Computed values

Task: estimate the r²SCAN+U result for Co2CdSrF8 (Cmmm).
Answer: average partial charge on strontium by Bader partitioning 1.72 e, average partial charge on cadmium by Bader partitioning 1.51 e, average partial charge on cobalt by Bader partitioning 1.56 e and average partial charge on fluorine by Bader partitioning -0.79 e

Task: estimate the DFT (r2SCAN) result for NbMnGe (P-62m).
Answer: plasma energy 2.30 eV, Fermi velocity vF (rms) 2.31 ×10⁵ m/s, ρ·λ 24.1 ×10⁻¹⁶ Ω m², ħω_p,min 2.16 eV, maximum plasma frequency 2.37 eV and electrical resistivity times electron mean free path (ρ·λ) for transport along the best axis 23.9 ×10⁻¹⁶ Ω m²

Q: What does r²SCAN+rVV10 give for LaAgSeS (R-3m)?
A: The electron effective mass is 0.59 m_0.

Q: What does DFT (r2SCAN) give for Zn3Pd8As2 (Cmmm)?
A: The lightness (L*) is 79, the a* (CIELAB colour) is 2, the b* is 3 and the chroma in the CIE L*a*b* colour space is 4.

Task: estimate the r²SCAN+U result for PbCo2As2O8 (R-3).
Answer: magnitude of the spin contribution to the cobalt magnetic moment in the presence of SOC 2.61 μB

Q: What does r²SCAN with spin–orbit coupling give for PbBeF4 (Pnma)?
A: The electronic band gap at the r2SCAN+SOC level is 5.39 eV.

Q: What does DFT (r2SCAN) give for MgSn4 (I4/mmm)?
A: The interband part of Im ε(ω) at a photon energy of 0.5 eV is 22, the interband part of Im ε(ω) at a photon energy of 0.75 eV is 21, the interband part of Im ε(ω) at a photon energy of 1 eV is 20, the interband part of Im ε(ω) at a photon energy of 1.25 eV is 26, the interband part of Im ε(ω) at a photon energy of 1.5 eV is 24 and the interband part of Im ε(ω) at a photon energy of 2 eV is 19.

Task: estimate the r²SCAN+rVV10 result for C13H9ClN2O2S (P-1).
Answer: average volume per atom 10 Å³ per atom

Task: estimate the DFT (r2SCAN) result for Pt4B (R-3m).
Answer: average Bader volume per Pt atom 16.3 Å³ and average Bader volume per B atom 5.6 Å³

Q: What does DFT (r2SCAN) give for AlScO3 (R-3)?
A: The me* in the ab plane is 2.8 m_0 and the effective mass of electrons along the crystallographic c axis is 4.6 m_0.

Q: What does DFT (r2SCAN) give for Ga8Rh3Y3 (Immm)?
A: The 4p orbital population per Ga atom (occupied states) is 2.2 and the Ga 4p-band center vs. EF (occupied states) is -3.30 eV.

Task: estimate the hybrid DFT (HSE06) result for NdAl3(BO3)4 (C2/c) (remark: 4f levels left out).
Answer: computed electronic band gap 6.9 eV